| Compound | Space group | Case | Functional | Remark | Result |
|---|---|---|---|---|---|
| orthorhombic GaCdTiMg | Pmmm | lattice fixed to that of MgTiZnGa | HSE06 | - | DOS within ~0.2 eV of E<sub>F</sub> 0.294 states/eV per atom; average v<sub>F</sub> 6.565 10⁵ m/s |
| Pd5Cu3 | P63/mcm | - | LDA | doubtful: it includes the strain energy of another functional's geometry | ΔE relative to P4/mmm 142.7 meV per atom |
| gamma-SeO2 | Pmc21 | +5.4% shear strain between [001] and [100] | MACE-MPA-0+D3(BJ) (machine-learned potential) | - | elastic strain energy 1.186 meV per atom; shear stress 0.544 GPa |
| orthorhombic MnTa<sub>5</sub> | Cmmm | -1.5% (001) biaxial strain | SCAN+rVV10 | - | DOS within ~0.2 eV of E<sub>F</sub> 0.959 states/eV per atom |